Simulation summary

At the PBEsol level, Ruddlesden-Popper Sr2SnO4 (space group I4/mmm) shows a volume of 14.8 Å³ per atom.
At the PBE level, SrTaSbO6 (space group F-43m) shows a volume of 14.1 Å³ per atom.